Calculated properties

Compound	Symmetry	Case	Theory	⁶⁹Ga quadrupole coupling constant [MHz]	Site spin magnetisation (Voronoi-cell integration) [electrons]
gallium nitride (GaN)	-	substitutional Zn impurity at the Ga site, charge 0, spin 1/2, about Cs symmetry, nucleus: Ga with 4 N at 1.93 to 1.96 Å, 4.62 Å from the atom with the most spin, mean of 2 alike	DD-PBE0 on HSE06 geometries	-7.33	0.000
monoclinic indium gallium zinc oxide (InGaZnO4)	P2/m	substitutional Tc impurity at the Ga site, Ga and Zn ordered in rows, charge +2, spin 1, about Cs symmetry, nucleus: Ga with 4 O at 1.85 to 1.90 Å, 3.26 Å from the atom with the most spin	PBEsol on HSE06 geometries	9.50	0.009
β-Ga2O3	-	H interstitial paired with a Ga vacancy defect, charge -1, spin 1/2, on the Ga site with 4 O at a mean 1.84 Å, about Cs symmetry, nucleus: Ga with 6 O at 1.95 to 2.05 Å, part of the defect, 3.66 Å from the atom with the most spin	DD-PBE0 on HSE06 geometries	18.7	0.000